the reaction Ru(EtCp)2* → Ru(EtCp)* + (EtCp)* on Ru(10-15) precovered with 11.8 H per nm² (1.69 nm² surface supercell) was studied in harmonic transition-state theory on r²SCAN+rVV10//rev-vdW-DF2 (remark: the same calculation in rev-vdW-DF2 missed its lab check on clean surfaces' barriers; an adsorbate's ring lies on the surface, and has nearly left its metal; an adsorbed state may be short-lived; may be too fast, as any rise to the separated fragments isn't counted), where its log10 of the forward rate constant in s⁻¹ (200 °C) equals 7.4, its log10 of the forward rate constant in s⁻¹ (300 °C) equals 8.4 and its log10 of the forward rate constant in s⁻¹ (400 °C) equals 9.1. CH2NCH2_ads → CH2NCH_ads + H_ads on aluminum-terminated Ni2Al3(10-11) was studied in rev-vdW-DF2 (remark: not checked against measurements), where its reaction energy (each species adsorbed separately) equals 0.10 eV.